DFT results

Pd5CrTe [P4/mmm, tetragonal], at 16 GPa | MVS | net moment: 0.0 μB/atom
ordered MnSe0.5Te0.5 [P3m1, trigonal] | HSE (remark: not the ground state) | net moment: 2.5 μB/atom